Simulation summary

RaPtF₆ (R3̄, rhombohedral) | r2SCAN+rVV10 | density 7.64 g/cm³ | cohesive energy 4.33 eV/atom
Os₂IrHg₂Zn (P4/mmm, tetragonal) | DFT-r2SCAN | density 18.05 g/cm³ | energy above competing phases 821 meV/atom | cohesive energy 3.55 eV/atom | states at Fermi level 0.66 per eV per atom
BaFeGe2O6 (I4/mmm) | DFT-r2SCAN | density 4.69 g/cm³ | energy above competing phases 83 meV/atom | cohesive energy 5.17 eV/atom
LiAlO₂ (P2/m, monoclinic) | DFT-r2SCAN | density 3.52 g/cm³ | energy above competing phases 49 meV/atom | cohesive energy 5.63 eV/atom [lab value: LiAlO2 (γ, P41212): density 2.55 g/cm³]